Relaxed structures from a DFT study of P on In's site near the interface of Al2O3 on In-terminated InP(001)

They can include metastable forms and reference structures, such as a clean host or a free molecule. Learned potentials proposed many of the starting structures, and made any amorphous part.

A periodic cell (Al58H2In55O98P49, charge +2), relaxed in r2SCAN:
262
Lattice="11.8136 0 0 0 11.8136 0 0.3338 0.4991 31.6408" pbc="T T T"
In 6.521 5.663 0.03
In 0.505 0.094 0.086
O 7.913 10.835 0.083
In 9.055 3.019 0.179
In 2.801 3.262 0.197
In 11.489 6.35 0.224
In 6.087 0.056 0.363
In 8.949 9.247 0.944
In 2.975 9.118 1.057
P 4.514 4.771 1.512
P 7.404 1.795 1.679
P 10.297 4.671 1.706
P 1.532 1.734 1.808
P 7.315 7.514 1.76
P 1.357 7.458 1.861
P 10.64 10.823 1.881
P 4.578 10.715 2.029
In 5.893 3.318 3.113
In 8.955 0.368 3.2
In 0.035 3.248 3.177
In 3.076 6.109 3.193
In 8.849 6.143 3.25
In 5.989 9.055 3.349
In 0.053 9.169 3.328
In 2.981 0.394 3.368
P 4.516 1.873 4.727
P 10.341 1.874 4.725
P 1.528 4.711 4.677
P 7.347 4.72 4.715
P 4.394 7.676 4.745
P 10.332 7.671 4.706
P 7.477 10.664 4.677
P 1.537 10.657 4.783
In 5.98 0.344 6.146
In 11.873 6.237 6.137
In 11.824 0.369 6.153
In 2.991 3.294 6.194
In 8.863 3.317 6.198
In 5.924 6.239 6.184
In 2.992 9.204 6.242
In 8.91 9.202 6.179
P 10.347 4.824 7.641
P 7.377 7.772 7.641
P 10.344 10.729 7.645
P 1.477 1.848 7.654
P 7.389 1.849 7.678
P 4.428 4.803 7.667
P 1.464 7.753 7.669
P 4.462 10.739 7.657
In 2.955 0.389 9.117
In 8.886 0.396 9.123
In 5.922 3.362 9.123
In 11.824 3.356 9.1
In 2.96 6.291 9.107
In 8.881 6.327 9.092
In 5.922 9.267 9.115
In 11.808 9.272 9.108
P 4.403 1.916 10.587
P 10.328 1.924 10.601
P 1.441 4.878 10.593
P 7.37 4.904 10.59
P 4.415 7.793 10.575
P 10.319 7.823 10.595
P 7.392 10.749 10.599
P 1.428 10.775 10.612
In 5.929 0.472 12
In 2.939 3.425 12.019
In 8.883 3.467 12.027
In 2.87 9.218 11.998
In 11.773 0.462 12.09
In 5.927 6.409 12.076
In 11.811 6.385 12.06
In 8.84 9.274 12.074
P 4.407 10.723 13.345
P 7.365 2.023 13.466
P 1.413 2.05 13.538
P 4.37 4.957 13.515
P 10.273 5.01 13.561
P 7.387 7.849 13.648
P 1.402 7.86 13.619
P 10.275 10.775 13.562
In 2.897 0.368 14.687
In 8.819 0.537 14.909
In 5.926 3.562 14.904
In 5.83 9.399 14.949
In 11.725 3.564 15.005
In 2.907 6.382 15.038
In 11.632 9.256 15.111
In 8.945 6.482 15.195
P 4.5 1.778 16.127
P 1.434 10.908 16.295
P 10.274 2.039 16.387
P 7.024 11.175 16.448
P 4.485 7.827 16.472
P 1.493 4.911 16.634
P 7.387 4.853 16.612
P 10.334 7.887 16.821
P 6.013 1.099 17.59
In 2.852 3.003 17.575
In 2.991 9.456 17.584
In 8.576 9.499 17.611
In 11.953 0.701 17.737
In 8.219 2.73 17.77
In 6.166 6.596 17.958
O 1.566 8.239 18.554
O 7.08 8.293 18.557
O 1.469 1.959 18.84
In 1.149 6.219 18.815
O 10.495 11.601 18.885
H 9.777 0.546 18.956
O 5.267 0.872 18.95
O 4.309 3.411 19.015
O 8.778 1.54 19.289
O 2.775 10.48 19.501
O 8.399 10.23 19.574
O 3.147 6.081 19.789
O 5.861 5.855 19.93
Al 4.4 4.858 20.016
Al 1.473 9.28 19.961
Al 7.004 9.225 20.077
O 0.843 4.459 20.171
Al 4.939 2.25 20.315
Al 10.013 10.563 20.322
Al 1.111 2.724 20.405
O 11.659 9.713 20.377
O 5.48 9.939 20.415
O 6.644 2.478 20.705
Al 4.048 10.75 20.728
O 11.945 6.992 20.768
Al 8.255 1.425 20.935
O 11.406 2.247 21.139
Al 3.044 6.913 21.347
O 2.394 8.518 21.287
O 4.523 3.81 21.436
O 7.243 8.003 21.383
Al 6.178 6.595 21.549
O 9.782 12.031 21.473
O 4.557 0.816 21.564
O 2.447 2.446 21.6
Al 0.506 5.482 21.567
O 9.591 9.392 21.613
Al 11.091 8.373 21.676
O 8.721 2.975 21.876
O 7.438 11.958 21.979
Al 6.991 3.538 22.114
O 4.552 6.803 22.207
O 3.093 10.8 22.244
Al 10.397 3.245 22.262
O 2.169 5.623 22.286
Al 11.242 0.801 22.361
O 10.978 4.864 22.514
O 6.919 5.272 22.498
Al 2.852 0.777 22.55
Al 5.986 0.739 22.722
Al 3.06 3.908 22.657
O 9.963 7.317 22.727
Al 8.497 8.39 22.672
O 1.106 0.665 22.786
O 0.367 9.062 22.911
Al 2.169 9.365 22.914
Al 8.925 11.359 23.11
O 6.394 2.406 23.344
O 10.956 2.188 23.557
O 10.731 11.399 23.665
O 1.533 3.665 23.811
Al 10.229 5.982 23.807
O 8.444 9.816 23.847
O 4.153 4.605 23.865
O 2.913 8.034 23.899
Al 3.76 6.419 24.015
O 7.593 7.509 23.997
Al 1.127 1.953 24.113
O 8.729 1.022 24.152
Al 7.236 5.824 24.226
O 2.997 1.4 24.264
Al 11.785 10.145 24.281
O 8.921 4.992 24.424
O 6.112 12.023 24.446
O 1.748 10.188 24.582
Al 7.197 1.626 24.745
O 11.724 6.267 24.711
O 5.269 6.619 24.931
Al 1.152 4.998 24.963
Al 10.245 1.411 25.159
Al 8.126 8.764 25.3
Al 4.995 4.551 25.433
O 6.756 4.559 25.353
O 2.619 5.802 25.446
Al 2.388 8.788 25.44
O 0.274 1.29 25.481
O 6.298 9.363 25.548
O 10.914 9.37 25.578
O 9.396 7.361 25.746
Al 8.477 3.949 25.92
Al 3.717 1.335 25.961
O 10.152 3.123 26.024
Al 11.348 7.62 26.01
Al 6.023 11.05 25.983
O 4.627 2.893 26.113
Al 5.367 7.976 26.109
O 7.72 2.335 26.215
O 1.012 4.133 26.508
O 1.216 8.126 26.542
O 3.718 8.524 26.528
O 9.67 12.099 26.494
O 4.52 11.697 26.585
O 8.512 9.529 26.911
Al 10.179 10.359 26.991
Al 0.758 0.809 27.066
O 4.484 5.214 27.094
O 2.405 1.337 27.2
Al 2.6 4.932 27.231
Al 11.376 3.422 27.28
O 11.039 6.382 27.288
Al 9.276 6.486 27.285
O 6.512 7.297 27.303
O 12.037 11.022 27.308
O 6.883 11.903 27.323
O 8.59 4.89 27.443
Al 8.354 1.129 27.574
Al 4.829 3.497 27.908
Al 2.56 7.895 27.918
O 11.519 1.827 28.078
O 1.88 6.231 28.215
Al 7.571 8.7 28.285
O 3.083 3.62 28.389
Al 5.522 6.196 28.378
O 10.743 9.304 28.478
Al 5.363 11.969 28.481
O 4.892 1.893 28.568
O 5.987 9.569 28.583
O 8.508 2.518 28.738
O 6.137 4.489 28.716
Al 12.029 5.968 28.66
O 8.793 7.34 28.689
O 4.099 7.356 28.732
Al 3.07 1.761 28.887
Al 7.867 4.111 28.943
O 11.613 4.263 28.855
Al 0.361 10.218 28.852
O 1.946 9.356 28.969
O 9.189 11.962 28.994
O 3.649 11.774 29.224
Al 10.62 1.078 29.449
Al 5.145 8.459 29.636
Al 9.936 8.285 29.719
O 8.378 9.409 29.782
O 11.385 6.981 29.867
O 6.183 7.043 29.954
Al 3 10.397 30.002
Al 8.02 11.092 29.995
O 11.739 11.57 29.957
O 6.423 11.895 29.972
O 1.742 1.99 30.097
Al 0.582 3.344 30.185
O 8.157 4.748 30.614
O 10.909 2.352 30.75
O 4.179 9.318 30.773
H 4.333 2.872 30.914
O 1.308 4.615 31.152
O 10.378 8.462 31.444
O 2.142 10.831 31.457

A periodic cell (Al58H2In55O98P49, charge +2), relaxed in r2SCAN:
262
Lattice="11.8136 0 0 0 11.8136 0 0.3338 0.4991 31.6408" pbc="T T T"
In 6.506 5.679 0.031
In 0.505 0.113 0.093
O 7.917 10.85 0.107
In 9.021 3.032 0.186
In 2.785 3.286 0.217
In 11.527 6.296 0.198
In 6.085 0.042 0.411
In 8.947 9.229 0.92
In 2.953 9.101 1.046
P 4.528 4.755 1.525
P 7.411 1.782 1.703
P 10.3 4.654 1.707
P 1.547 1.722 1.817
P 7.325 7.494 1.762
P 1.365 7.421 1.858
P 10.651 10.791 1.869
P 4.569 10.672 2.042
In 5.9 3.295 3.132
In 8.971 0.328 3.195
In 11.838 3.213 3.181
In 3.083 6.082 3.2
In 8.857 6.114 3.251
In 0.057 9.13 3.318
In 2.984 0.359 3.38
In 5.99 9.012 3.352
P 4.537 1.822 4.734
P 10.365 1.809 4.734
P 1.547 4.656 4.667
P 7.376 4.674 4.727
P 10.359 7.615 4.708
P 7.505 10.603 4.665
P 4.421 7.617 4.759
P 1.553 10.597 4.786
In 6.008 0.271 6.131
In 0.083 6.165 6.133
In 11.84 0.295 6.169
In 3 3.238 6.191
In 8.883 3.245 6.203
In 5.947 6.176 6.202
In 3.012 9.139 6.246
In 8.929 9.135 6.177
P 10.393 4.729 7.642
P 4.511 10.653 7.649
P 7.425 1.749 7.671
P 1.511 1.771 7.655
P 4.452 4.722 7.672
P 1.506 7.654 7.666
P 7.418 7.694 7.653
P 10.374 10.63 7.658
In 3.009 0.309 9.095
In 8.905 0.285 9.133
In 5.934 3.242 9.101
In 11.852 3.254 9.119
In 2.996 6.205 9.129
In 8.923 6.223 9.085
In 11.844 9.149 9.105
In 5.963 9.185 9.128
P 7.405 4.763 10.538
P 4.456 1.796 10.606
P 10.369 1.786 10.61
P 1.503 4.752 10.613
P 4.47 7.702 10.592
P 10.378 7.681 10.603
P 1.5 10.663 10.555
P 7.421 10.653 10.641
In 8.859 3.301 11.995
In 5.987 6.254 12.033
In 2.956 9.183 11.992
In 11.847 0.294 12.052
In 5.96 0.371 12.075
In 2.985 3.284 12.05
In 11.863 6.232 12.084
In 8.896 9.142 12.062
P 1.478 1.833 13.542
P 4.476 4.798 13.509
P 10.318 4.758 13.516
P 4.469 10.617 13.456
P 10.365 10.621 13.535
P 7.44 1.877 13.555
P 7.464 7.658 13.588
P 1.477 7.79 13.562
In 2.889 11.985 14.826
In 3.041 6.336 14.915
In 8.84 0.25 14.961
In 11.631 3.176 14.968
In 6.014 3.435 14.984
In 6.049 9.283 14.951
In 8.992 6.248 15.094
In 11.719 9.129 15.094
P 1.238 4.987 16.21
P 4.32 1.875 16.253
P 4.562 7.732 16.436
P 1.366 10.792 16.431
P 7.134 10.987 16.425
P 10.391 1.616 16.602
P 7.53 4.778 16.635
P 10.358 7.675 16.776
In 2.542 3.263 17.267
In 2.866 9.16 17.555
In 8.665 9.424 17.569
In 8.567 2.778 17.898
In 6.339 6.645 17.899
O 6.622 1.908 18.166
P 5.153 2.178 18.21
In 0.301 6.187 18.217
In 0.35 0.482 18.256
O 4.794 3.726 18.43
O 1.469 7.843 18.443
O 7.249 8.298 18.625
O 1.475 2.224 18.734
O 4.37 1.482 19.335
O 2.373 10.108 19.415
O 8.475 10.401 19.512
H 8.772 2.17 19.577
O 3.401 5.869 19.679
Al 4.779 4.872 19.825
O 0.605 4.755 19.861
O 6.136 5.982 19.906
Al 1.076 8.756 19.881
Al 6.981 9.365 20.028
O 11.219 9.369 20.022
O 11.525 11.835 20.144
Al 1.131 3.072 20.231
O 5.273 9.776 20.17
Al 10.027 10.737 20.383
Al 3.64 9.912 20.63
O 11.952 7.236 20.785
Al 4.472 2.224 20.972
O 11.47 2.564 21.044
O 6.399 1.997 21.078
Al 3.139 6.726 21.135
O 2.508 8.386 21.141
Al 8.091 1.416 21.179
O 2.671 3.029 21.231
O 5.034 3.916 21.266
O 9.6 0.507 21.428
Al 0.402 5.643 21.377
O 7.201 8.231 21.442
Al 6.233 6.722 21.552
Al 10.871 8.473 21.617
O 8.581 3.1 21.826
O 9.516 9.727 21.798
Al 11.396 0.859 21.867
Al 6.762 3.613 22.108
O 2.061 5.665 22.13
O 4.323 1.006 22.249
Al 10.314 3.321 22.21
O 4.554 6.855 22.163
O 3.104 10.543 22.21
O 7.388 11.8 22.155
O 10.907 4.991 22.381
O 6.918 5.391 22.528
O 1.276 0.926 22.55
Al 2.821 4.092 22.695
O 9.821 7.433 22.655
O 0.321 9.108 22.722
Al 6.006 0.864 22.805
Al 8.397 8.582 22.774
Al 2.095 9.185 22.817
Al 2.86 12.119 23.011
Al 9.008 11.372 23.074
O 10.882 11.474 23.329
O 10.983 2.256 23.45
O 6.454 2.539 23.501
O 4.128 4.648 23.739
Al 10.2 6.07 23.704
O 1.472 3.709 23.809
O 2.826 7.999 23.888
Al 1.016 1.981 24.021
Al 3.781 6.481 23.965
O 8.503 9.919 24.01
O 8.786 1.058 24.139
O 7.551 7.625 24.064
Al 11.758 10.212 24.125
Al 7.225 5.918 24.236
O 8.921 5.125 24.434
O 1.738 10.226 24.414
O 2.799 1.243 24.519
O 11.685 6.357 24.642
O 6.126 12.127 24.559
Al 7.271 1.661 24.796
O 5.246 6.684 24.908
Al 1.087 5.069 24.971
Al 10.245 1.542 25.114
O 12.039 1.329 25.438
Al 4.97 4.577 25.384
O 6.739 4.655 25.369
O 2.62 5.793 25.382
Al 2.366 8.867 25.391
Al 8.113 8.855 25.388
O 10.944 9.486 25.49
O 6.293 9.451 25.61
O 9.399 7.492 25.79
Al 8.47 4.046 25.905
O 10.168 3.238 25.975
Al 11.318 7.717 25.979
Al 3.674 1.364 26.085
O 4.556 2.954 26.101
Al 5.37 8.038 26.106
Al 6.036 11.141 26.052
O 7.764 2.42 26.245
O 0.986 4.208 26.51
O 1.202 8.209 26.492
O 3.705 8.606 26.464
O 9.683 12.193 26.48
O 4.521 11.739 26.697
Al 0.722 0.897 27.043
O 8.536 9.631 26.969
Al 10.207 10.455 26.962
O 4.482 5.275 27.058
Al 2.605 4.986 27.202
O 11.056 6.44 27.245
O 2.362 1.386 27.306
Al 11.343 3.513 27.287
Al 9.29 6.556 27.29
O 6.538 7.354 27.282
O 12.034 11.097 27.283
O 8.61 4.958 27.444
O 6.897 11.997 27.382
Al 8.384 1.2 27.591
Al 4.815 3.574 27.891
Al 2.574 7.98 27.874
O 11.488 1.913 28.061
O 1.9 6.314 28.157
Al 5.54 6.25 28.344
Al 7.618 8.768 28.327
O 3.076 3.706 28.396
O 10.781 9.354 28.452
Al 5.37 12.069 28.529
O 4.878 1.979 28.563
Al 12.054 6.042 28.615
O 6.044 9.611 28.639
O 6.149 4.543 28.678
O 4.124 7.438 28.661
O 8.822 7.394 28.708
O 8.564 2.589 28.757
Al 0.383 10.294 28.825
Al 7.878 4.167 28.936
O 11.617 4.347 28.862
O 1.977 9.444 28.919
Al 3.06 1.849 28.951
O 9.203 12.022 29.007
O 3.674 11.873 29.322
Al 10.622 1.157 29.448
Al 5.157 8.495 29.635
Al 9.993 8.335 29.72
O 11.454 7.056 29.837
O 8.441 9.468 29.817
O 11.76 11.647 29.931
O 6.163 7.058 29.951
Al 3.012 10.452 30.007
Al 8.036 11.148 30.009
O 6.442 11.97 30.005
O 1.723 2.083 30.14
Al 0.558 3.426 30.21
O 8.142 4.78 30.619
O 10.9 2.417 30.756
O 4.169 9.34 30.763
H 4.284 2.927 30.866
O 1.29 4.695 31.185
O 10.4 8.436 31.457
O 2.115 10.825 31.457

A periodic cell (Al58H2In55O98P49, charge +1, net moment 1 μB), relaxed in r2SCAN:
262
Lattice="11.8136 0 0 0 11.8136 0 0.3338 0.4991 31.6408" pbc="T T T"
In 6.48 5.701 0.002
In 0.508 0.131 0.064
O 7.917 10.859 0.085
In 9.011 3.046 0.151
In 2.776 3.302 0.202
In 11.512 6.308 0.167
In 6.085 0.047 0.401
In 8.943 9.243 0.902
In 2.953 9.101 1.012
P 4.534 4.752 1.532
P 7.426 1.78 1.694
P 10.306 4.651 1.691
P 1.559 1.719 1.807
P 1.371 7.416 1.839
P 7.336 7.493 1.753
P 10.662 10.789 1.859
P 4.577 10.657 2.03
In 5.914 3.286 3.132
In 8.985 0.321 3.195
In 0.036 3.209 3.173
In 3.088 6.08 3.201
In 8.868 6.106 3.244
In 0.067 9.121 3.31
In 2.996 0.348 3.373
In 6.001 9.002 3.352
P 4.559 1.796 4.738
P 10.391 1.792 4.738
P 1.568 4.637 4.676
P 7.4 4.655 4.731
P 10.38 7.596 4.71
P 7.526 10.584 4.673
P 4.443 7.599 4.767
P 1.575 10.577 4.785
In 0.102 6.143 6.15
In 6.027 0.242 6.152
In 11.867 0.272 6.181
In 3.028 3.212 6.206
In 8.911 3.224 6.214
In 5.968 6.149 6.215
In 8.951 9.11 6.191
In 3.035 9.12 6.257
P 1.55 1.731 7.675
P 7.46 1.718 7.684
P 4.492 4.685 7.696
P 10.426 4.695 7.664
P 1.542 7.623 7.681
P 7.452 7.652 7.672
P 4.549 10.605 7.678
P 10.411 10.595 7.675
In 3.05 0.266 9.13
In 5.987 3.211 9.138
In 11.891 3.214 9.146
In 8.954 6.182 9.121
In 11.883 9.114 9.135
In 8.937 0.248 9.154
In 3.029 6.169 9.155
In 5.991 9.118 9.171
P 10.409 1.739 10.633
P 4.51 1.753 10.629
P 1.543 4.713 10.638
P 7.465 4.713 10.601
P 10.429 7.628 10.631
P 1.558 10.601 10.593
P 4.521 7.615 10.653
P 7.47 10.59 10.657
In 6.002 0.296 12.095
In 11.9 0.25 12.078
In 3.045 3.254 12.076
In 8.942 3.261 12.069
In 6.02 6.153 12.136
In 11.898 6.175 12.14
In 2.998 9.099 12.053
In 8.946 9.083 12.097
P 1.51 1.827 13.525
P 10.463 10.529 13.548
P 4.49 10.578 13.478
P 7.503 1.796 13.57
P 4.53 4.671 13.637
P 10.402 4.696 13.626
P 7.52 7.6 13.638
P 1.548 7.674 13.624
In 2.976 0.26 14.838
In 8.988 12.035 14.94
In 6.08 9.247 14.959
In 6.007 3.181 15.106
In 11.869 3.236 15.103
In 3.057 6.205 15.054
In 9.027 6.175 15.176
In 11.793 9.023 15.152
P 4.63 7.698 16.445
P 1.44 10.748 16.361
P 7.29 10.926 16.399
P 4.469 1.547 16.465
P 1.517 4.813 16.539
P 10.579 1.548 16.586
P 7.453 4.684 16.711
P 10.461 7.553 16.823
In 2.924 3.089 17.646
In 3.111 9.333 17.568
In 8.739 9.271 17.557
In 8.73 2.75 17.681
In 6.261 6.581 18.019
P 4.927 11.909 18.102
In 0.499 0.307 18.296
O 1.57 8.04 18.366
In 0.542 6.258 18.467
O 7.257 8.243 18.642
O 1.504 2.043 18.799
H 8.242 0.448 18.886
O 4.384 3.34 19.113
O 8.142 1.382 19.172
O 2.482 10.308 19.413
O 8.52 10.403 19.415
O 4.236 0.61 19.533
O 3.332 5.999 19.662
Al 1.245 9.014 19.777
O 0.654 4.607 19.886
Al 4.564 4.841 19.981
O 6.035 5.848 19.968
O 11.333 9.343 19.971
Al 7.022 9.371 20.013
O 5.392 9.984 20.151
O 11.51 11.794 20.158
Al 1.077 2.928 20.251
Al 10.058 10.679 20.366
Al 3.876 10.754 20.46
O 11.73 6.975 20.619
Al 4.407 2.266 20.662
Al 7.97 1.424 21.002
O 6.271 2.182 20.964
O 11.354 2.487 20.994
Al 3.05 6.826 21.143
O 2.239 8.353 21.113
O 2.577 2.918 21.215
O 9.511 0.453 21.402
Al 0.407 5.506 21.384
O 7.16 8.206 21.405
O 4.741 3.981 21.544
Al 10.902 8.341 21.499
Al 6.164 6.724 21.558
O 9.513 9.56 21.631
O 8.513 3.084 21.661
Al 11.318 0.826 21.862
O 4.272 1.047 22.12
Al 10.226 3.274 22.148
Al 6.64 3.654 22.067
O 2.073 5.641 22.11
O 4.495 6.889 22.147
O 3.081 10.628 22.084
O 7.269 11.918 22.096
O 10.888 4.9 22.391
O 1.202 0.922 22.543
O 6.873 5.407 22.529
Al 3.007 4.067 22.582
O 9.82 7.373 22.627
Al 8.422 8.545 22.699
O 0.268 9.055 22.675
Al 2.077 9.228 22.682
Al 5.903 0.97 22.779
Al 2.821 12.172 22.95
Al 8.912 11.477 23.037
O 10.801 11.459 23.282
O 10.927 2.265 23.426
O 6.417 2.596 23.475
O 1.544 3.721 23.744
Al 10.198 6.017 23.661
O 4.099 4.714 23.843
O 2.814 8.059 23.811
O 8.479 9.95 23.885
Al 0.995 2.036 23.963
Al 3.757 6.529 23.972
O 7.555 7.656 24.026
Al 11.706 10.185 24.025
O 8.738 1.106 24.133
Al 7.199 5.958 24.227
O 1.693 10.269 24.305
O 8.891 5.136 24.42
O 2.811 1.262 24.475
O 6.067 12.198 24.538
O 11.671 6.341 24.605
Al 7.225 1.721 24.771
Al 1.122 5.077 24.886
O 5.245 6.773 24.884
Al 10.227 1.581 25.086
Al 2.337 8.922 25.296
Al 8.114 8.905 25.31
O 12.03 1.388 25.398
Al 4.973 4.584 25.39
O 6.728 4.707 25.384
O 2.574 5.9 25.394
O 10.92 9.506 25.437
O 6.298 9.514 25.572
O 9.383 7.528 25.759
Al 8.457 4.082 25.892
Al 11.308 7.725 25.908
Al 3.667 1.385 26.043
O 10.149 3.266 25.965
Al 6.023 11.194 26.026
O 4.573 2.959 26.105
Al 5.354 8.113 26.068
O 7.742 2.46 26.225
O 1.185 8.26 26.425
O 3.679 8.689 26.393
O 9.677 0.417 26.455
O 0.99 4.233 26.451
O 4.515 11.777 26.699
O 8.532 9.676 26.907
Al 10.208 10.479 26.902
Al 0.715 0.928 26.989
O 4.462 5.299 27.032
Al 11.359 3.543 27.24
Al 2.579 5.037 27.158
O 11.045 6.478 27.209
O 12.021 11.129 27.238
O 2.356 1.407 27.272
Al 9.28 6.597 27.253
O 6.52 7.415 27.255
O 8.601 4.999 27.431
O 6.889 12.038 27.366
Al 8.375 1.242 27.565
Al 2.555 8.031 27.788
Al 4.791 3.603 27.883
O 11.498 1.945 28.031
O 1.886 6.367 28.128
Al 5.521 6.29 28.293
Al 7.611 8.817 28.267
O 3.046 3.74 28.363
O 10.77 9.388 28.419
Al 5.357 12.104 28.511
O 4.862 2.017 28.582
Al 12.043 6.082 28.573
O 4.114 7.497 28.581
O 6.039 9.659 28.611
O 8.535 2.627 28.738
O 6.13 4.585 28.653
O 8.804 7.435 28.671
O 11.633 4.378 28.82
Al 0.373 10.325 28.777
Al 3.042 1.872 28.916
Al 7.858 4.207 28.91
O 1.962 9.478 28.875
O 9.197 12.071 28.992
O 3.657 11.899 29.305
Al 10.632 1.184 29.412
Al 5.143 8.529 29.582
Al 9.978 8.368 29.683
O 11.427 7.069 29.811
O 8.433 9.506 29.771
O 6.116 7.078 29.93
O 11.767 11.674 29.899
Al 2.994 10.472 29.974
Al 8.032 11.182 29.98
O 6.433 11.998 29.993
O 1.724 2.111 30.126
Al 0.56 3.457 30.172
O 8.125 4.806 30.604
O 10.9 2.446 30.721
O 4.153 9.357 30.724
H 4.294 2.982 30.85
O 1.282 4.713 31.175
O 10.387 8.458 31.424
O 2.109 10.833 31.439
